HSE06 ΔSCF on r²SCAN+rVV10 geometries predicts that an Al atom (bonded to 2 C and Cl, and to F of the surface) of intact adsorbed AlMe2Cl on F/a-Al₂O₃ at 7.2 F atoms nm⁻² (areal coverage of 0.90 per square nanometer) (remark: its lab check passed, but had no case like this; one small patch, and a learned potential made the glass; the surface is metastable, as it has a lower form; its calibration, in a metal, may not carry over; a bond of the surface opens) has a binding energy Eb of the aluminum 2p3/2 level with respect to the vacuum level of the surface without adsorbates (calibrated to one measured line) of 80.07 eV. PBEsol ΔSCF on r²SCAN+rVV10 geometries predicts that a surface Al atom (bonded to 3 N, and to N of the adsorbate; 0.1 Å below the adsorbate-free surface's top heavy atom) beside intact adsorbed aniline on pristine AlN (101̄0) facet (areal coverage of 1.08 per square nanometer) (remark: its lab check passed, but had no case like this; its calibration, in a metal, may not carry over) has a binding energy Eb of the aluminum 2p3/2 level with respect to the vacuum level of the surface without adsorbates (calibrated to one measured line) of 77.78 eV. RPBE ΔSCF on r²SCAN+rVV10 geometries predicts that a surface Al atom (bonded to 6 Ru and 4 Al, and to F and C of the adsorbate; level with the adsorbate-free surface's top heavy atom) beside reacted hexafluorobutadiene (split into 3 × F (on Al and Ru) and C4F3 (on Al and Ru)) on bare RuAl(110) (coverage 1.00 per nm²) (remark: its lab check passed, but had no case like this; its calibration, in a metal, may not carry over; other products may be lower) has an EB(Al 2p3/2) (EF = 0, calibrated to one experimental line) of 72.85 eV. r²SCAN ΔSCF on r²SCAN+rVV10 geometries gives a surface Al atom (bonded to 6 Ni and 2 Al, and to N of the adsorbate; 0.2 Å above the adsorbate-free surface's top heavy atom) beside intact adsorbed N2H4 on pristine NiAl (110) facet (areal coverage of 1.08 per square nanometer) (remark: its lab check passed, but had no case like this; its calibration, in a metal, may not carry over) an EB(Al 2p3/2) (EF = 0, calibrated to one experimental line) of 72.67 eV. RPBE ΔSCF on r²SCAN+rVV10 geometries predicts that a surface Al atom (bonded to 7 Al, and to 2 O of the adsorbate; 0.1 Å above the adsorbate-free surface's top heavy atom; one of 2 alike) beside reacted O3 (split into 3 × O (on Al)) on uncovered (111) face of aluminum (areal coverage of 0.91 per square nanometer) (remark: its lab check passed, but had no case like this; other products may be lower) has an EB(Al 2p3/2) (EF = 0, calibrated to one experimental line) of 73.55 eV and a XPS chemical shift of Al 2p3/2 from the substrate component of 0.90 eV. r²SCAN ΔSCF on r²SCAN+rVV10 geometries predicts that an Al atom (bonded to 3 C) of gaseous trimethylaluminium (AlMe3) (single molecule in vacuum) (remark: its lab check passed, but lacked some of these elements; its calibration, in a metal, may not carry over) has a binding energy Eb of the aluminum 2p3/2 level with respect to the vacuum level on a scale anchored to one measured peak of 79.34 eV. r²SCAN ΔSCF on r²SCAN+rVV10 geometries predicts that an Al atom (in C4H10Al; bonded to 2 C, and to 4 Mo of the surface) of reacted AlEt3 (split into C4H10Al (on Mo) and C2H5 (on Mo)) on uncovered (110) face of molybdenum (areal coverage of 0.89 per square nanometer) (remark: its lab check passed, but had no case like this; its calibration, in a metal, may not carry over; other products may be lower) has an EB(Al 2p3/2) (EF = 0, calibrated to one experimental line) of 72.12 eV. HSE06 ΔSCF on r²SCAN+rVV10 geometries gives an Al atom (bonded to 4 C) of intact adsorbed Al2Me6 on OH-terminated α-cristobalite SiO₂(101) bearing 4.9 single Si–OH groups per square nanometer (areal coverage of 0.61 per square nanometer) (remark: its lab check passed, but had no case like this; partly dissociated, with a bond stretched by over 18%; its calibration, in a metal, may not carry over) a binding energy Eb of the aluminum 2p3/2 level with respect to the vacuum level of the surface without adsorbates (calibrated to one measured line) of 78.08 eV.